First-principles data

Calculations on a slab model of the orthorhombic Pca21 ZrO2 (001) surface (free-standing, 6 cation layers) (polar c axis, 1 O replaced by NH per 27 Å² cell on each surface, faces labeled by the as-cut polarization) with one-shot HSE06 on r2SCAN+rVV10 orbitals and geometries (remark: not checked against measurements) yield an energy of the crystal that it was cut from relative to the bulk monoclinic (P21/c) phase of 62.4 meV per cation.